Simulation summary

At the PBEsol level, monoclinic Pb$_2$Nb$_2$O$_7$ (space group C2/m) shows an electron effective mass m* of 1.32 m0.
At the PBEsol level, CuAlW2O8 (space group P-3m1) shows an electron effective mass m* of 2.27 m0.
At the PBEsol+D3(BJ)-ATM level, tetragonal K$_4$WO$_5$ (space group I4) (-1% biaxial strain in the (110) plane) (remark: doubtful) shows an electron effective mass m* of 0.83 m0.
According to rev-vdW-DF2, monoclinic C$_2$HgN$_2$S$_2$ (space group C2/m) has an electron effective mass m* of 0.90 m0.
According to GAM, wurtzite cadmium selenide (+4.5% shear strain between [11-20] and [0001]) has an electron effective mass m* of 0.06 m0. In the lab, unstrained CdSe (P63mc) shows an electron mass of 0.13 m_e (mean value).
At the r2SCAN level, trigonal SrSiTaVO$_8$ (space group P3) shows an electron effective mass m* of 4.32 m0.
According to r2SCAN+D3(BJ), triclinic C$_6$Al$_2$Cl$_{10}$N$_2$S$_4$ (space group P-1) (at 1 GPa) (remark: doubtful) has an electron effective mass m* of 1.89 m0.
At the rVV10 level, monoclinic C$_{18}$H$_{14}$N$_2$S$_4$ (space group P2$_1$/c) (-0.5% biaxial strain in the (100) plane) (remark: doubtful) shows an electron effective mass m* of 2.58 m0.